Crystal & Space group & System & Method & Remark & Result \\
\hline
amorphous In-Ga-Zn-O (In:Ga:Zn = 2:1:2) & - & O atom (bonded to 1 In, 1 Ga and 1 Zn at 1.82 to 2.12 Å), quenched sample no. 7, free of defects & LAK on r2SCAN geometries & such values missed their lab check; a learned potential made the glass & electric quadrupole coupling constant C_Q of the O-17 nucleus 4.88 MHz \\
zinc-blende indium phosphide & - & P-site C neighboring P-site C (C$_{\mathrm{P}}$–C$_{\mathrm{P}}$), charge +1, spin 1/2, about Cs symmetry, nucleus: P with 4 In at 2.55 to 2.57 Å, 2.55 Å from the atom with the most spin, mean of 2 alike & hybrid DFT (HSE06) & this charge is never the stable one; the isotropic part lacks core polarization & ³¹P Fermi contact hyperfine constant 77.1 MHz; ³¹P anisotropic hyperfine coupling constant b (A∥ = a + 2b) 13.2 MHz \\
MgZn$_{3}$Se$_{4}$ & P$\bar{4}$3m & Se-site N (N$_{\mathrm{Se}}$), ordered alloy & DD-RSH-CAM & a lower state may be missing; a further charge may be stable; this method missed its lab check & lowest stable charge state -1 e \\
gas-phase reaction Zn(C$_{2}$H$_{5}$)(NH$_{2}$) + NH$_{3}$ → Zn(NH$_{2}$)$_{2}$ + C$_{2}$H$_{6}$ & - & - & transition-state theory with Eckart tunneling on PBE0-D3(BJ)//ωB97X-D3(BJ) & the same calculation in ωB97M-V missed its lab check on rates & decadic logarithm of the reaction rate constant in cm³ per molecule per second at 100 °C in the high-pressure limit -26.5; decadic logarithm of the reaction rate constant in cm³ per molecule per second at 200 °C in the high-pressure limit -23.9; decadic logarithm of the reaction rate constant in cm³ per molecule per second at 300 °C in the high-pressure limit -22.1; decadic logarithm of the reaction rate constant in cm³ per molecule per second at 400 °C in the high-pressure limit -20.8 \\